Crystal & Case & Method & Remark & Segregation energy from substitutional solution in the IrAl bulk (negative when the solute is bound) [eV] \\
\hline
substitutional Ir on the Al site at the Σ3 (111)[1-10] symmetric tilt grain boundary of CsCl-type IrAl & substituting on the most open Al site, one antisite atom per 0.62 nm² & r2SCAN & not checked against measurements & -1.39 \\